Calculated properties

CoNi4 [Immm, No. 71] by r2SCAN → density of states within about 0.2 eV of the Fermi level 1.069 states/eV per atom, spin polarisation near the Fermi level -73.84 %, largest spin moment on one atom 1.992 μB
TiRh7 [Fm-3m] by BLYP → formation energy -0.34 eV per atom
AgNa2BiBr6 [R3, No. 146], on the lattice of KNa2BiBr6 by DD-PBE0 → calculated band gap 3.91 eV
Nb3Mo5 [P-4m2, No. 115] by PBEsol → bulk modulus 244 GPa
spinel nickel germanate, at 12 GPa by HSE12s → largest spin moment on one atom 1.780 μB [experiment: Ni2GeO4 (spinel, Fd-3m) at ambient pressure: ordered moment = 2.2 μB (for Ni, neutron diffraction)]
ZrTaHf2 [Fm-3m, No. 225] by SCAN+rVV10 → volume 20.2 Å³ per atom
BaSrAg2S2Se [Cm, No. 8] by vdW-DF3-opt2 → formation energy -1.30 eV per atom
CaMnRhP2 [I-4m2] by PBEsol → formation energy -0.97 eV per atom
Ta3W2V [P4/mmm, No. 123] by PBEsol → resistivity times mean free path, ρλ (in the basal plane) 5.174 10⁻¹⁶ Ω m², resistivity times mean free path, ρλ (along c) 7.571 10⁻¹⁶ Ω m², Poisson's ratio (Hill average) 0.365, longitudinal speed of sound in a polycrystal 4.490 km/s, transverse speed of sound in a polycrystal 2.071 km/s, elastic Debye temperature 274.7 K
In3Al2P2As3 [R3m], +1% biaxial strain in the (0001) plane by PBEsol → volume 25.2 Å³ per atom
hcp Ir [P63/mmc], +2.4% biaxial strain in the (11-20) plane by HSE06 → lowest optical phonon at the zone centre (negative if imaginary) 107.4 cm⁻¹
Be2Hg2STe3 [Pmm2, No. 25], -3% biaxial strain in the (001) plane by HSE06 → calculated band gap 0.82 eV
MgZnCd2Te4 [Cm, No. 8], -1.5% biaxial strain in the (010) plane by PET-MAD-S 1.6 (machine-learned potential) → volume 32.5 Å³ per atom
CoPtCu10 [C2/m], at 6 GPa by HSE06 → net magnetic moment 0.16 μB per atom
NbRu [Cmcm, No. 63] by HSE06 (remark: doubtful: it includes the strain energy of another functional's geometry) → formation energy -0.32 eV per atom
WSeTe [Pm, No. 6] by rVV10 → formation energy -0.20 eV per atom
CuInSn [P42/mmc, No. 131] by HSE06 → formation energy -0.01 eV per atom
Rb3LuBr6 [R-3, No. 148] by MS1 → volume 41.5 Å³ per atom
NbTaW [Imma, No. 74] by WC → density of states within about 0.2 eV of the Fermi level 0.426 states/eV per atom
10H-silicon carbide [P3m1, No. 156], at 4 GPa by GFN1-xTB (tight binding) → calculated smallest direct gap 2.997 eV [experiment: SiC (cubic, F-43m) at ambient pressure: smallest direct gap = 6.0 eV (300 K)]
Ca2AsCl [P4/mmm] by HSE06 → calculated band gap 0.90 eV
TiMo2Al [Ama2, No. 40] by r2SCAN → volume 15.4 Å³ per atom
Ba2TeI2 [R-3m] by optB88-vdW → hole mass (harmonic mean over directions) 0.770 m_e, shear modulus (Hill average) 7.34 GPa, Young's modulus (Hill average) 18.96 GPa, elastic constant C11 30.84 GPa, elastic constant C12 9.86 GPa
ordered ScGa0.5Al1.5 [Pmm2, No. 25] by AM05 → density of states within about 0.2 eV of the Fermi level 0.384 states/eV per atom